Computed values

PBEsol run on tetragonal CeTh2O4S2 in I4/mmm, temperature: 300 finished: phonon thermal conductivity κph in the best heat-conducting direction at 300 K (Boltzmann transport, PBEsol functional) = 12.43 W/m·K, PBEsol lattice thermal conductivity along the least conductive direction at 300 K = 5.40 W/m·K, lattice thermal conductivity anisotropy ratio (max/min) at 300 K in PBEsol = 2.3, average lattice thermal conductivity of the isotopically pure crystal at 300 K (BTE, PBEsol) = 10.12 W/m·K, phonon ⟨Γ/ω⟩ at 300 K (PBEsol, BTE) = 1.5 %, Λ50 (PBEsol phonon BTE, 300 K) = 44.8 nm
r2SCAN+D4 run on LiPH2S2 in C2/m finished: frequency of the softest optical mode at the Brillouin-zone center = 70 cm^-1, highest zone-centre phonon wavenumber with the longitudinal-optical (LO) correction = 2404 cm^-1